A P_Ga⁰ center in ordered Ga0.5Al0.5P in P3m1, trigonal (pure-element reservoirs, 36-atom supercell) was studied in PBE+D3(BJ) (remark: doubtful: it includes the strain energy of another functional's geometry), where its E_form equals 2.54 eV.
Within LDA, a V_O⁰ center (site 6 of 8) in Mg2CdZnO4 in P1, triclinic (pure-element reservoirs, 32-atom supercell) (remark: doubtful: it includes the strain energy of another functional's geometry) is found to have an E_form of 5.81 eV.
Within LDA, a Ga_Al⁰ center in Al2InGa3N3P3 in P31m, trigonal (pure-element reservoirs, 36-atom supercell) (remark: doubtful: it includes the strain energy of another functional's geometry) is found to have an E_form of 1.36 eV.
Within PBE, an In_As⁰ center in zinc-blende indium monoarsenide in F-43m, cubic (32-atom host supercell, In-rich regime) (remark: doubtful) is found to have an E_form of 1.40 eV.
Within PBEsol, a V_Nb⁰ center in cubic niobium-three-tin (32-atom host supercell, Nb-rich regime) is found to have an E_form of 2.12 eV.
A H_i⁰ center in SiO2 (silicon(IV) oxide) in P1, triclinic (24-atom host supercell, Si-rich regime) was studied in PBE, where its E_form equals 2.25 eV.
A Se_Te⁰ center in ordered MoSe1.5Te0.5 in P3m1, trigonal (referenced to the elemental phases, 24 atoms per supercell, biaxial ε∥ = -1.5% in (0001)) was studied in vdW-DF-cx (remark: doubtful: it includes the strain energy of another functional's geometry), where its E_form equals -1.05 eV.
Within PBEsol, a neutral Zn-on-As antisite (next to 1 Cd and 6 Mg) in Mg4CdZnAs4 in P1 (30-atom cell, from the pure elements) is found to have an E_form of 2.62 eV.
Within MACE-MPA-0 (machine-learned potential), a neutral N vacancy (site 1 of 2) in beta-Si3N4 in P63/m (28-atom cell, N-rich) is found to have an E_form of 4.79 eV.
A neutral Zr interstitial in ZrSSe in C2/m (36-atom cell, from the pure elements) was studied in rev-vdW-DF2, where its E_form equals -1.86 eV.
Within PBEsol, an In_Al⁰ center (site 1 of 2) in InAlBN3 in Cm, monoclinic (pure-element reservoirs, 36-atom supercell) is found to have an E_form of 3.70 eV.
A V_Te⁰ center (site 2 of 6) in Bi5SbTe9 in Cm, monoclinic (pure-element reservoirs, 30-atom supercell) was studied in SevenNet-0 (machine-learned potential) (remark: doubtful: it includes the strain energy of another functional's geometry), where its E_form equals 1.13 eV.